1. (021)-oriented Li3O4Ta surface [C2/m, No. 12]: PBEsol surface energy 0.85 J/m²
2. (201)-oriented N4Sc3Ti surface [Cmmm, No. 65]: r2SCAN surface energy 1.35 J/m²
3. (010)-oriented alpha-Hg2MoO4 surface: r2SCAN surface energy 0.20 J/m²
4. (10-11)-oriented Cu2Te2V surface [P-3m1, No. 164]: r²SCAN+rVV10 surface energy 0.67 J/m²
5. (110)-oriented BiGaO6SrTi surface [Pm, No. 6]: r2SCAN surface energy 0.91 J/m²
6. (021)-oriented O4TiW surface [Cmcm, No. 63]: r²SCAN+rVV10 surface energy 1.65 J/m²
7. (100)-oriented B2MoO6 surface [C2, No. 5]: r2SCAN surface energy 0.09 J/m²
8. (110)-oriented Co8La3 surface [Im-3m, No. 229]: r2SCAN surface energy 1.07 J/m²
9. (C2H6)(CH4)(HCl)2(PCl2F) [P-1], (2-10) surface: r²SCAN+rVV10 surface energy 0.10 J/m²
10. (02-21)-oriented CoRu3Sb9Te3 surface [R3, No. 146], NM calculation: r2SCAN (remark: may be polar) surface energy 0.85 J/m²
11. (010)-oriented CrVO4-type FeO4V surface: r²SCAN+U surface energy 0.63 J/m²
12. CsGaSCl2 [Pnma], (011) surface: r2SCAN surface energy 0.13 J/m²
13. (112)-oriented CaN5OTa3 surface [P1, No. 1]: r2SCAN surface energy 1.39 J/m²
14. (001)-oriented O7PbTi3 surface [P21/m, No. 11], alternate slab termination: r2SCAN surface energy 1.04 J/m²
15. Ta3Cu [Pm-3n], (100) surface: r2SCAN surface energy 2.62 J/m²
16. (201)-oriented AgCdRbTe2 surface [Pnma, No. 62]: r²SCAN+rVV10 (remark: may be polar) surface energy 0.44 J/m²
17. (131)-oriented Ge4Nd4PbSnZn12 surface [Pmm2, No. 25]: r2SCAN surface energy 0.84 J/m²
18. (102)-oriented AlGaGeN4Zn surface [I-4, No. 82]: r2SCAN surface energy 2.14 J/m²
19. (100)-oriented MoSiV2 surface [P42/mmc, No. 131]: r2SCAN surface energy 2.90 J/m²
20. (201)-oriented Nb4Ni28Ta5 surface [C2/m, No. 12], NM calculation: r2SCAN surface energy 2.89 J/m²
21. Y2Pd2O7 [Fd-3m], (111) surface: r2SCAN (remark: may be polar) surface energy 1.60 J/m²
22. (001)-oriented O2TeY2 surface [I4/mmm, No. 139]: r2SCAN (remark: may be polar) surface energy 1.63 J/m²
23. (041)-oriented Se5Ta surface [Cmcm, No. 63]: r²SCAN+rVV10 surface energy 0.25 J/m²
24. (21-30)-oriented 2H-CuInO2 surface: r²SCAN+U surface energy 1.02 J/m²